r2SCAN gives an O atom (bonded to 2 In, 1 Ga and 1 Zn; 2.88 Å from the defect) at an O vacancy holding one H (charge -1; as H on metal; the missing O was bonded to 2 In and 2 Zn; nearest metals Zn at 1.8 Å, In at 2.1 Å, Zn at 2.1 Å, In at 2.4 Å and Ga at 3.3 Å) in amorphous InGaZnO4 cooled from the melt at 270 K/ps (remark: such values missed their lab check; a learned potential made the glass; it may ionize in a larger cell; metals trap two of the electrons, and in HSE06 such forms are almost never as stable as charge +1) a NQCC C_Q for ¹⁷O of -2.43 MHz and an EFG asymmetry parameter η of 0.51.